Formula, Space group, Theory, Result
Mn4Pd5Pt, "C2/m, monoclinic", r²SCAN, worst-axis resistivity scaling figure of merit ρ_0 × λ 32.0 ×10⁻¹⁶ Ω m²
CaPtAuIn2, P4/nmm, r²SCAN, worst-axis resistivity scaling figure of merit ρ_0 × λ 25.1 ×10⁻¹⁶ Ω m²
TaPdPt, Ama2, r²SCAN, worst-axis resistivity scaling figure of merit ρ_0 × λ 16.4 ×10⁻¹⁶ Ω m²
HfTiMn, "Amm2, orthorhombic", r²SCAN, worst-axis resistivity scaling figure of merit ρ_0 × λ 35.6 ×10⁻¹⁶ Ω m²; degree of spin polarization of the current 9 %